{"formula": "clean Si0.75Ge0.25(001)-(2×1) strained to Si (−1.0%)", "case": "reaction BH3(g) → BH2* + H* (dissociative adsorption; BH2 goes to the Ge atom and H to the Si atom) at the two atoms of one dimer (bare Si and bare Ge), 2.36 nm² cell", "xc": "rev-vdW-DF2//r2SCAN+rVV10", "remark": "r2SCAN+rVV10 missed its lab check on barriers; one random arrangement of the alloy; other bonds change too", "reverse barrier [eV]": 0.16}
{"formula": "gas-phase abstraction Co(tmeda)Cl2 + H → Co(CH3N(CH2)CH2CH2N(CH3)CH3)Cl2 + H2", "case": "tmeda: tetramethylethylenediamine", "xc": "r2SCAN-D4//ωB97X-D3(BJ)", "remark": "the same calculation in ωB97M-V missed its lab check on activation energies; spin-contaminated", "activation enthalpy at 298 K (from separated reactants, triplet path) [kJ/mol]": -10.3}
{"formula": "monoclinic (P21/c) HfO2 with N on 3.12% of the anion sites and compensating vacancies on 1.56% of the O sites", "case": "clamped to the polar phase's (111) plane at -2% biaxial strain, in its own lowest orientation, Hf32O61N2 cell", "xc": "r2SCAN+rVV10", "remark": "the monoclinic phase is strongly distorted", "density [g/cm³]": 10.207, "effective polar phonon frequency [cm-1]": 317}
{"formula": "Al0.67Sc0.33N with 8.33% cation-site B doping in the layered-hexagonal (h-BN-type) phase, layers held planar", "case": "clamped to the wurtzite phase's (0001) plane at -3% biaxial strain, one quasi-random Al28Sc16B4N48 cell", "xc": "r2SCAN+rVV10", "remark": "not checked against measurements", "energy relative to the wurtzite film [meV per formula unit]": 313.2}
{"formula": "GaN with 16.7% cation-site Yb doping in the layered-hexagonal (h-BN-type) phase, layers held planar", "case": "stress-free, one quasi-random Ga40Yb8N48 cell", "xc": "r2SCAN+rVV10", "remark": "not checked against measurements", "lattice constant a [Å]": 3.409, "lattice constant c [Å]": 4.696}
{"formula": "free-standing (110) slab of polar orthorhombic (Pca21) HfO2 with 8 cation layers", "case": "polar axis c, with 1 NH3 taken up on each face per 36 Å² cell", "xc": "r2SCAN+rVV10", "remark": "not checked against measurements", "mean cation Bader charge in cation layer 1 (counted from the surface, mean of both faces) [e]": 2.61, "mean cation Bader charge in cation layer 2 (counted from the surface, mean of both faces) [e]": 2.66, "mean cation Bader charge in cation layer 3 (counted from the surface, mean of both faces) [e]": 2.66, "mean cation Bader charge in cation layer 4 (counted from the surface, mean of both faces) [e]": 2.66}
{"formula": "zinc-blende boron monophosphide", "case": "titanium interstitial, with the pure elements as reservoirs", "xc": "rev-vdW-DF2 with HSE06 band edges", "remark": "a lower state may be missing; not checked against measurements", "formation energy with Fermi level in mid gap [eV]": 4.38, "most stable charge with Fermi level in mid gap [e]": 1}
{"formula": "Mo(110) with a (2×1) array of threefold-coordinated O adatoms at a coverage of 0.5 ML", "case": "reaction SiMe3(NMe2) → C5H14NSi* + H* (by C-H scission, on the surface's metal atoms; SiMe3(NMe2) = (dimethylamino)trimethylsilane), 1.12 nm² cell", "xc": "r2SCAN+rVV10", "C-H distance at the transition state (a bond that the reaction breaks) [Å]": 1.98, "lower bound on the transition state's imaginary frequency [cm-1]": 345, "zero-point correction to the transition-state energy (relative to the separated reactants) [eV]": -0.11}
{"formula": "gaseous WFCl", "case": "name: chlorofluorotungsten", "xc": "ωB97M-V//ωB97X-D3(BJ)", "remark": "a ground state's spin is unsure", "ground-state spin multiplicity": 3}
{"formula": "reduced-density amorphous InGaZnO4 (ρ = 5.24 g cm⁻³)", "case": "O atom (bonded to 1 Ga and 2 Zn at 1.82 to 1.96 Å), defect-free, quenched sample 7", "xc": "HSE06 on r2SCAN geometries", "remark": "such values missed their lab check; a learned potential made the glass", "quadrupole coupling C_Q of ¹⁷O [MHz]": 3.76}
{"formula": "YCd3", "sg": "Fm-3m", "case": "r2SCAN structure", "xc": "PBEsol + Boltzmann transport with a constant mean free path", "remark": "not checked against measurements", "transverse orbital magnetoresistance Δρ/ρ (averaged over three axes, with field times mean free path at 100 T nm) [%]": 0.37, "transverse orbital magnetoresistance Δρ/ρ (averaged over three axes, with field times mean free path at 1000 T nm) [%]": 12, "longitudinal orbital magnetoresistance Δρ/ρ (averaged over three axes, with field times mean free path at 100 T nm) [%]": 0.38, "longitudinal orbital magnetoresistance Δρ/ρ (averaged over three axes, with field times mean free path at 1000 T nm) [%]": 12}
{"formula": "gallium zinc oxide (amorphous, 1 Ga per 1 Zn)", "case": "O atom (neighbours Ga at 1.83 Å (which has 3 O), Ga at 1.90 Å (4 O), Zn at 2.14 Å (5 O); 2.95 Å from the defect) at an O vacancy (charge +1; the missing O was bonded to 2 Ga and 1 Zn; nearest metals Ga at 1.9 Å, Zn at 1.9 Å, Ga at 2.5 Å, Zn at 3.0 Å and Ga at 3.4 Å)", "xc": "r2SCAN", "remark": "a learned potential made the glass; this form is never the stable one in HSE06", "net s spin on the atom (in its PAW sphere) [electrons]": 0.004, "net p spin on the atom (in its PAW sphere) [electrons]": 0.070}
{"formula": "a-SiO2 (4.1 OH/nm²)", "case": "reaction [C4H10O3P]* + Mo(CO)6 → [C4H10O3P]Mo(CO)5* + CO at a full inhibitor layer of butylphosphonic acid (bound by BuPO3H2 + OH* → PC4H10O3* + H2O; 3.4 per nm²), less one molecule per cell,, 1.45 nm² cell", "xc": "ωB97M-V//r2SCAN+rVV10", "remark": "not checked against measurements; one patch of a glass that a learned potential made; the separated products may be too high; the slab has a lower form", "reaction energy (from the separated reactants to the separated products) [eV]": -0.03}
{"formula": "the reaction Mo(NH3)(CO)2* → Mo(NH2)(CO)2* + H* on Mo/N-terminated β-Mo2N(001)", "xc": "RPBE//rev-vdW-DF2", "remark": "the surface itself rearranges", "activation barrier from the adsorbed reactant [eV]": 1.15}
{"formula": "gaseous ScCl3(NH3)", "case": "name: amminetrichloroscandium", "xc": "ωB97X-D3(BJ)", "zero-point energy [eV]": 1.152, "lowest harmonic wavenumber [cm-1]": 50, "highest harmonic wavenumber [cm-1]": 3602}
{"formula": "amorphous mixed oxide of indium, gallium and zinc in the atomic proportions 1:3:2", "case": "H on metal at interstitial H (charge -1)", "xc": "HSE06 on r2SCAN geometries", "remark": "such values missed their lab check, which had only other elements; a learned potential made the glass; some sites aren't minima in HSE06; some sites include a lasting rearrangement of the glass; most sites probably have a lower form", "size of the quadrupole coupling C_Q of ²H (mean over 20 sites) [MHz]": 0.064, "size of the quadrupole coupling C_Q of ²H (lowest of 20 sites) [MHz]": 0.036, "size of the quadrupole coupling C_Q of ²H (highest of 20 sites) [MHz]": 0.088, "scatter (1σ) of the size of the quadrupole coupling C_Q of ²H (over 20 sites) [MHz]": 0.015, "size of the quadrupole coupling C_Q of ²H (mean over the 4 sites where it's bonded to 1 Ga) [MHz]": 0.074, "size of the quadrupole coupling C_Q of ²H (mean over the 3 sites where it's bonded to 1 Ga and 1 Zn) [MHz]": 0.069}